First-principles data

Calculations on an N atom (in C12H31N4W; bonded to 2 C and W) of reacted W(NtBu)2(NMe2)2 (turned into C12H31N4W (with H from the slab, on O)) on α-quartz SiO2(0001) with 9.7 geminal silanols per nm² (coverage 0.70 per nm²) with HSE06 ΔSCF on r2SCAN+rVV10 geometries (remark: not checked against measurements; other products may be lower) yield a core-level N 1s binding-energy shift (relative to N bonded to 2 C and W in gaseous W(NtBu)2(NMe2)2) of -0.43 eV.